DFT results

PBEsol predicts that Ag2Al3Co [P4/mmm] has a bulk elastic modulus of 129 GPa.
PBEsol gives In5LaLi [P4/mmm] a bulk elastic modulus of 49 GPa.
PET-OMat-S (machine-learned potential) gives Hf2O8TiW [C222] a bulk elastic modulus of 182 GPa.
PBEsol gives Nb2PdSe4 [C2/m] a bulk elastic modulus of 97 GPa.
PET-OMat-S (machine-learned potential) predicts that Ge2V2W [P4/mbm] has a bulk elastic modulus of 182 GPa.
PET-OMat-S (machine-learned potential) predicts that Hf2Ir3CuSi4 [P-4m2] has a bulk elastic modulus of 188 GPa.
HSE06 gives TaIr2Al5 [I4/mmm] (on the lattice of TaCo2Al5) a bulk elastic modulus of 261 GPa.
r2SCAN gives GeO8Sn3 [C222] a bulk elastic modulus of 172 GPa.